Calculated properties

gaseous RhH(C2H4)2 was studied in ωB97X-D3(BJ), where its μ_tot equals 1.10 D.

gaseous InMe2(NC4H8) (NC4H8: pyrrolidino) was studied in PBE0-D3(BJ), where its molecular dipole equals 0.75 D, its ε_HOMO equals -5.65 eV, its calculated HOMO–LUMO gap equals 5.06 eV, its E_ZPVE equals 496.7 kJ/mol, its standard molar entropy at 298 K equals 461 J/(mol K) and its harmonic wavenumber of the strongest infrared band equals 2936 1/cm.

an isolated pair of neutral Ti and Kr atoms (lowest electronic state found, positive if the Kr end is positive) was studied in scalar-relativistic r²SCAN, where its electric dipole moment at an internuclear distance of 1.2 Å equals -0.16 D, its electric dipole moment at an internuclear distance of 1.3 Å equals -0.40 D, its electric dipole moment at an internuclear distance of 1.4 Å equals -0.28 D, its electric dipole moment at an internuclear distance of 1.5 Å equals 0.16 D, its electric dipole moment at an internuclear distance of 1.6 Å equals 0.50 D and its electric dipole moment at an internuclear distance of 1.8 Å equals 1.31 D.

Within PBE0-D3(BJ), gaseous ScCl3(NCMe) (NCMe: acetonitrile) is found to have a molecular dipole of 9.95 D, an ε_HOMO of -8.29 eV, a calculated HOMO–LUMO gap of 6.28 eV, an E_ZPVE of 132.8 kJ/mol, a standard molar entropy at 298 K of 437 J/(mol K) and a harmonic wavenumber of the strongest infrared band of 454 1/cm.

Within ωB97M-V without VV10//ωB97X-D3(BJ), gaseous Ti(NH2)2(NMe2)2 (name: diamidobis(dimethylamido)titanium) is found to have a μ_tot of 0.43 D.

the isolated neutral Ga–Nb diatomic system (most stable electronic state found, plus sign indicates excess positive charge on the Nb side) was studied in scalar-relativistic r²SCAN, where its electric dipole moment at an internuclear distance of 2.2 Å equals 1.26 D and its electric dipole moment at an internuclear distance of 2.4 Å equals 1.31 D.

Within ωB97M-V without VV10//ωB97X-D3(BJ), gaseous As(OEt)3 (name: triethoxyarsine) is found to have a μ_tot of 1.46 D.

Within ωB97M-V without VV10//ωB97X-D3(BJ), gaseous Ru(Me-amd)(CO) (name: carbonyl(N,N'-dimethylacetamidinato)ruthenium) is found to have a μ_tot of 3.67 D.

Within PBE0-D3(BJ), gaseous [Lu(OH)3]2 is found to have a molecular dipole of 0.00 D, an ε_HOMO of -7.93 eV, a calculated HOMO–LUMO gap of 6.92 eV, an E_ZPVE of 198.8 kJ/mol, a standard molar entropy at 298 K of 534 J/(mol K) and a harmonic wavenumber of the strongest infrared band of 268 1/cm.

Within PBE0-D3(BJ), gaseous Zr(NMe2)3(OiPr) is found to have a molecular dipole of 0.45 D, an ε_HOMO of -5.86 eV, a calculated HOMO–LUMO gap of 5.56 eV, an E_ZPVE of 895.3 kJ/mol, a standard molar entropy at 298 K of 657 J/(mol K) and a harmonic wavenumber of the strongest infrared band of 2962 1/cm.

Within scalar-relativistic r²SCAN, an isolated pair of neutral Ti and Zn atoms (lowest electronic state found, positive if the Zn end is positive) is found to have an electric dipole moment at an internuclear distance of 1.1 Å of -5.42 D, an electric dipole moment at an internuclear distance of 1.2 Å of -5.25 D, an electric dipole moment at an internuclear distance of 1.3 Å of -5.03 D, an electric dipole moment at an internuclear distance of 1.4 Å of -1.60 D, an electric dipole moment at an internuclear distance of 1.5 Å of -1.64 D and an electric dipole moment at an internuclear distance of 1.6 Å of -1.54 D.

gaseous CH3C(NH)NH2 was studied in PBE0-D3(BJ), where its magnitude of the electric dipole moment, μ equals 2.96 D, its ε_HOMO equals -6.93 eV, its calculated HOMO-LUMO gap equals 6.58 eV, its zero-point energy, E_ZPE equals 227.2 kJ/mol and its standard molar entropy at 298 K equals 297 J/(mol K).

gaseous Hf(NHSi(NH2)3)(N(CH3)2)3 was studied in ωB97X-D3(BJ), where its μ_tot equals 2.91 D.

Within scalar-relativistic r²SCAN, the isolated neutral K–Ge diatomic system (most stable electronic state found, plus sign indicates excess positive charge on the Ge side) is found to have an electric dipole moment at an internuclear distance of 0.2 Å of 0.08 D, an electric dipole moment at an internuclear distance of 0.25 Å of -0.81 D, an electric dipole moment at an internuclear distance of 0.3 Å of -2.82 D, an electric dipole moment at an internuclear distance of 0.35 Å of -3.78 D, an electric dipole moment at an internuclear distance of 0.4 Å of -4.88 D and an electric dipole moment at an internuclear distance of 0.45 Å of -4.35 D.

gaseous GeMe3(NHMe) was studied in PBE0-D3(BJ), where its molecular dipole equals 0.79 D, its ε_HOMO equals -6.24 eV, its calculated HOMO–LUMO gap equals 5.96 eV, its E_ZPVE equals 430.2 kJ/mol, its standard molar entropy at 298 K equals 430 J/(mol K) and its harmonic wavenumber of the strongest infrared band equals 836 1/cm.

Within scalar-relativistic r²SCAN, the isolated neutral Mg–Os diatomic system (most stable electronic state found, plus sign indicates excess positive charge on the Os side) is found to have an electric dipole moment at an internuclear distance of 0.25 Å of 2.25 D, an electric dipole moment at an internuclear distance of 0.3 Å of 1.70 D, an electric dipole moment at an internuclear distance of 0.35 Å of 1.50 D, an electric dipole moment at an internuclear distance of 0.4 Å of 0.47 D, an electric dipole moment at an internuclear distance of 0.45 Å of -1.03 D and an electric dipole moment at an internuclear distance of 0.5 Å of 1.22 D.

Within PBE0-D3(BJ), gaseous Cu(hfac)2(thf) (hfac: hexafluoroacetylacetonato, thf: tetrahydrofuran) is found to have a molecular dipole of 3.11 D, an ε_HOMO of -7.79 eV, a calculated HOMO–LUMO gap of 4.80 eV, an E_ZPVE of 667.8 kJ/mol, a standard molar entropy at 298 K of 844 J/(mol K) and a harmonic wavenumber of the strongest infrared band of 1203 1/cm.

gaseous WHCp2I was studied in ωB97X-D3(BJ), where its μ_tot equals 5.59 D.

Within ωB97X-D3(BJ), gaseous SiCl3 is found to have a μ_tot of 0.59 D.

Within PBE0-D3(BJ), gaseous Cl2 is found to have a magnitude of the electric dipole moment, μ of 0.00 D, an ε_HOMO of -8.69 eV, a calculated HOMO-LUMO gap of 5.61 eV, a zero-point energy, E_ZPE of 3.5 kJ/mol and a standard molar entropy at 298 K of 223 J/(mol K).

Within scalar-relativistic r²SCAN, an isolated pair of neutral Ar and Tl atoms (lowest electronic state found, positive if the Tl end is positive) is found to have an electric dipole moment at an internuclear distance of 2.2 Å of -2.74 D, an electric dipole moment at an internuclear distance of 2.4 Å of -2.09 D, an electric dipole moment at an internuclear distance of 2.6 Å of -1.54 D, an electric dipole moment at an internuclear distance of 2.8 Å of -1.11 D, an electric dipole moment at an internuclear distance of 3 Å of -0.79 D and an electric dipole moment at an internuclear distance of 3.25 Å of -0.51 D.

Within scalar-relativistic r²SCAN, the isolated neutral Mo–In diatomic system (most stable electronic state found, plus sign indicates excess positive charge on the In side) is found to have an electric dipole moment at an internuclear distance of 2.4 Å of -1.03 D and an electric dipole moment at an internuclear distance of 2.6 Å of -1.27 D.

gaseous BH2(NMe3) (name: dihydrido(trimethylamine)boron) was studied in ωB97M-V without VV10//ωB97X-D3(BJ), where its μ_tot equals 5.29 D.

gaseous CH3N(CH3)SiH2SiHCl2 was studied in ωB97X-D3(BJ), where its μ_tot equals 1.68 D.